r2SCAN gives Ti$_4$CrGe$_3$ (space group P$\bar{3}$1m) an E$_{form}$ of -0.62 eV atom⁻¹.
r2SCAN predicts that VMo3 (space group Fm-3m) has an E$_{form}$ of -0.10 eV atom⁻¹.
r²SCAN+rVV10 predicts that the (210) surface plane of Cd$_4$TeS$_3$ (space group Pmn2$_1$) has a γ$_{surf}$ of 0.46 J/m2.
HSE06 gives MgCl6 (space group P-1) a theoretical minimum direct band gap of 3.91 eV.
r2SCAN predicts that the (11$\bar{2}$1) surface plane of YCo$_3$Ni$_2$ (space group P6/mmm) has a WF of 4.02 eV.
r2SCAN gives the (110) surface plane of BiCu$_3$S$_4$ (space group Pmn2$_1$) a γ$_{surf}$ of 0.33 J/m2.
r2SCAN gives Ti5GaSb3 (space group P63/mcm) an atomic volume of 17.9 Å3/atom.
r2SCAN gives PrFe4B4 (space group P42/n) an E$_{form}$ of -0.28 eV atom⁻¹.